r2SCAN+SOC predicts that Hf4MoPd3 [P4/mmm] has a DOS near EF (about ±0.2 eV) of 0.831 states/eV per atom.

HSE predicts that the (11-20) face of Mn3Fe2Co2 [No. 166] (slab thickness = 4.8 Å) (remark: doubtful) has a DOS near EF (about ±0.2 eV) of 0.552 states/eV per atom.